Computed values

Calculations on the (0001) surface of Ni3Au2In2 in R-3m (6.7 Å film) with rMS-RPBEl yield an E_vac − E_F of 4.47 eV.
Calculations on a (11-20) slab of PdNi3GeSi in P3m1 (5.9 Å slab) with HSEsol yield an E_vac − E_F of 4.87 eV.
With DFT-r2SCAN, we obtain for a (110) slab of L21 TaNi2Ga (6.3 Å slab) an E_vac − E_F of 4.54 eV.
Calculations on a (100) slab of B19 MoRh (13.1 Å slab) with DFT-r2SCAN yield an E_vac − E_F of 4.65 eV.
With DFT (LDA), we obtain for a (001) slab of Hf2TiNi2 in Immm (8.4 Å slab) an E_vac − E_F of 3.54 eV.
With DFT-r2SCAN, we obtain for a thin (10-10)-oriented layer of Sr2Ag6Sn (ca. 10 Å thick, in the ordered crystal's own setting) an E_vac − E_F of 2.85 eV.
Calculations on a (100) slab of La5Se4S in I4/mmm (8.5 Å slab) with TASK yield an E_vac − E_F of 1.47 eV.
With N12, we obtain for a (010) slab of GaAl2AsSb2 in Cm (6.4 Å slab) an E_vac − E_F of 4.72 eV.
With HSE06+D3(BJ), we obtain for an ultrathin sheet of PdNb2S4Se2 in C2/m (1 layer thick) (remark: doubtful) an E_vac − E_F of 5.45 eV.
Calculations on a (010) slab of Sr6GeN2 in C2/m (10.5 Å slab) with HSE12s yield an E_vac − E_F of 2.52 eV.
With r2SCAN+rVV10, we obtain for a (11-20) slab of Sc4IrCoNi2 in R-3m (8.9 Å slab) an E_vac − E_F of 3.91 eV.
With DFT-HSE06, we obtain for a (101) film of Ti4SiBi2 (about 9 Å thick (on the ordered crystal's own axes), with Zr for the outermost Ti) an E_vac − E_F of 3.47 eV.